Computed values

Calculations on a neutral Ba vacancy (3-fold site) in monoclinic AsBa₂SbZn (P2₁/m, No. 11) (relative to the pure elements, supercell of 30 atoms) with PBEsol+D3(BJ) (remark: doubtful: it includes the strain energy of another functional's geometry) yield a formation energy of 5.04 eV.
Calculations on a neutral Ti vacancy (6-fold site) in Ba2Ti5O9 (P4/mmm) (32-atom cell, from the pure elements) with r²SCAN (remark: doubtful) yield a formation energy of 7.89 eV.
With PBEsol, we obtain for a neutral Si interstitial in tetragonal CaIrPtSi₂ (P4/nmm, No. 129) (relative to the pure elements, supercell of 30 atoms) (remark: doubtful) a formation energy of 2.57 eV.
Calculations on a neutral Ba vacancy (4-fold site) in monoclinic Ba₃CuIn (C2/m, No. 12) (relative to the pure elements, supercell of 30 atoms) with HSE06 (remark: doubtful: it includes the strain energy of another functional's geometry) yield a formation energy of 1.08 eV.
With PBEsol, we obtain for a neutral Al-on-Ta antisite defect (site 2 of 3) in trigonal Al₂C₄Ta₃Zr₃ (P3m1, No. 156) (relative to the pure elements, supercell of 36 atoms) a formation energy of 2.10 eV.
With r²SCAN, we obtain for a neutral Sb interstitial in In3Al3As4Sb2 (Cm) (36-atom cell, from the pure elements) (remark: doubtful) a formation energy of 3.41 eV.
With SevenNet-l3i5 (machine-learned potential), we obtain for a neutral Ni-on-Co antisite in Co8NiB2Si4 (I-42m) (30-atom cell, from the pure elements) a formation energy of -0.06 eV.
Calculations on a neutral Se vacancy in tetragonal ordered PbS₀.₅Se₀.₅ (P4/mmm, No. 123) (relative to the pure elements, supercell of 32 atoms) with PBEsol yield a formation energy of 2.02 eV.
With PET-OMat-S (machine-learned potential), we obtain for a neutral Zr-on-Ga antisite in Zr4GaC2 (Cmcm) (42-atom cell, from the pure elements) a formation energy of 3.12 eV.
Calculations on a neutral Fe vacancy (next to 2 Co, 6 Ni and 4 Pt) in orthorhombic Co₂Fe₂Ni₃Pt (Pmm2, No. 25) (relative to the pure elements, supercell of 32 atoms) with r2SCAN+rVV10 yield a formation energy of 1.96 eV.
With optB88-vdW, we obtain for a neutral Pb vacancy (next to 2 S, 3 Se and 1 Te) in monoclinic ordered PbS₀.₂Se₀.₆Te₀.₂ (Cm, No. 8) (relative to the pure elements, supercell of 30 atoms) (remark: doubtful: it includes the strain energy of another functional's geometry) a formation energy of 2.12 eV.
Calculations on a neutral In vacancy (12-fold site) in orthorhombic In₃Ir (Cmcm, No. 63) (supercell of 24 atoms, under indium-rich conditions) with TM (remark: doubtful: it includes the strain energy of another functional's geometry) yield a formation energy of 1.72 eV.
Calculations on a neutral In vacancy (5-fold site) in tetragonal CaIn₇Pt₂ (I4/mmm, No. 139) (relative to the pure elements, supercell of 30 atoms) with r²SCAN yield a formation energy of 1.25 eV.
Calculations on a neutral Mo vacancy in orthorhombic ordered W₀.₆Mo₀.₄Ge₀.₂Si₁.₈ (Fmm2, No. 42) (relative to the pure elements, supercell of 45 atoms) with HSE06 (remark: doubtful: it includes the strain energy of another functional's geometry) yield a formation energy of 4.00 eV.
Calculations on a neutral La interstitial in La2Ru3RhGe4 (P-4m2) (30-atom cell, from the pure elements) with r2SCAN+SOC (remark: doubtful: it includes the strain energy of another functional's geometry) yield a formation energy of 5.29 eV.
Calculations on a neutral Zn vacancy in Zn2Cr3GaSe8 (R-3m) (28-atom cell, from the pure elements) with r²SCAN (remark: not the ground state) yield a formation energy of 2.59 eV.
With r²SCAN, we obtain for a neutral W-on-Nb antisite defect in orthorhombic Co₅NbRuW (Pmm2, No. 25) (relative to the pure elements, supercell of 32 atoms) a formation energy of 0.61 eV.
Calculations on a neutral Ba vacancy in tetragonal Ba₂CdF₂Se₂ (P-4m2, No. 115) (relative to the pure elements, supercell of 28 atoms) with PBEsol yield a formation energy of 7.06 eV.
Calculations on neutral interstitial C in orthorhombic La₃OZn (Imma, No. 74) (relative to the pure elements, supercell of 30 atoms) with r2SCAN+rVV10 (remark: doubtful: the cell, or its vacuum, may be too small for this result) yield a formation energy of -0.08 eV.
Calculations on a neutral La vacancy (6-fold site) in tetragonal Al₂GaLa₅ (I4/mcm, No. 140) (relative to the pure elements, supercell of 32 atoms) with HSE06 (remark: doubtful: it includes the strain energy of another functional's geometry) yield a formation energy of 1.50 eV.
With mBEEF, we obtain for neutral interstitial B in rhombohedral Cu₃GeMg₂ (R-3m, No. 166) (relative to the pure elements, supercell of 24 atoms) (remark: doubtful: it includes the strain energy of another functional's geometry) a formation energy of 2.89 eV.
Calculations on a neutral N interstitial in hexagonal Hf₂MoN₃ (P-6m2, No. 187) (relative to the pure elements, supercell of 48 atoms) with PET-OMat-S (machine-learned potential) yield a formation energy of 2.14 eV.
With r²SCAN, we obtain for a neutral Ni-on-Au antisite defect in cubic AuCNi₃ (Pm-3m, No. 221) (relative to the pure elements, supercell of 35 atoms) a formation energy of 0.42 eV.
With HSE06, we obtain for a neutral F vacancy (site 2 of 2) in CsPd2F5 (C2/c) (32-atom cell, from the pure elements) (remark: doubtful: it includes the strain energy of another functional's geometry) a formation energy of -0.50 eV.
With r2SCAN+SOC, we obtain for a neutral Y-on-Te antisite defect in tetragonal AsTeY (P4/nmm, No. 129) (relative to the pure elements, supercell of 48 atoms) (remark: doubtful: it includes the strain energy of another functional's geometry) a formation energy of 0.89 eV.
Calculations on neutral interstitial O in A15 PtTa₃ (supercell of 32 atoms, under tantalum-rich conditions) with SevenNet-l3i5 (machine-learned potential) yield a formation energy of -1.07 eV.
With r2SCAN-L, we obtain for a neutral C interstitial in rhombohedral C₇Hf₆Ti (R-3m, No. 166) (relative to the pure elements, supercell of 42 atoms) (remark: doubtful: it includes the strain energy of another functional's geometry) a formation energy of 2.87 eV.
With vdW-DF-C09, we obtain for a neutral F interstitial in rhombohedral F₆NbZn (R-3, No. 148) (relative to the pure elements, supercell of 32 atoms) (remark: doubtful: it includes the strain energy of another functional's geometry) a formation energy of -4.23 eV.
With PBEsol, we obtain for a neutral N vacancy in tetragonal La₂MnNZn (P4/mmm, No. 123) (relative to the pure elements, supercell of 30 atoms) a formation energy of 4.04 eV.
With LDA, we obtain for a neutral Al-on-Sc antisite (site 1 of 4) in Sc9ZrAl2 (P4/mmm) (24-atom cell, from the pure elements) (remark: doubtful: it includes the strain energy of another functional's geometry) a formation energy of -0.53 eV.
With r²SCAN, we obtain for a neutral P vacancy in Cs2NiP2S6 (P21/c) (44-atom cell, from the pure elements) a formation energy of 3.05 eV.
Calculations on a neutral Al-on-Au antisite defect in monoclinic AlAuS₂ (P2/c, No. 13) (relative to the pure elements, supercell of 32 atoms) with PBEsol yield a formation energy of 0.34 eV.